Computed values

* HgCdZn2Se4 (space group I-42m, no. 121): HSE06 V/N 26 Å^3/atom
* Y8C3NS4 (space group R-3m, no. 166), Y_i[0], 32-atom cell, chemical potentials of the pure elements: PBEsol E_f 5.9 eV
* beta-OsP4: PET-OMAD-S (machine-learned potential) V/N 15 Å^3/atom
* ZrAuGa2 (space group P4/mmm), Cd substituting for Ga, 1 in 16: r2SCAN-L density of states within about 0.4 eV of the Fermi energy 0.400 states/eV per atom
* inverse Heusler CoMn2Sb, (110) facet, 4.2 Å thick film: SCAN+rVV10 work function φ 4.2 eV
* TaZr2Se6 (space group C2/m, no. 12): HSE06+D3(BJ) density of states within about 0.2 eV of the Fermi energy 0.260 states/eV per atom
* CdI2-type VTe2, Sb_V, 1 in every 9 substituted: HSE06+D3(BJ) density of states within about 0.4 eV of the Fermi energy 0.315 states/eV per atom, DOS spin polarization near EF 19.19 %, cell spin magnetic moment 11.72 μB, largest atomic spin magnetic moment 1.913 μB
* CrMoTa4 (space group P4/mmm, no. 123), (110) facet, 4.5 Å thick film: r2SCAN+rVV10 γ_surf 3.1 J/m²